WC gives Pb₂HfSnO₆ (space group No. 123) a theoretical band gap of 2.42 eV.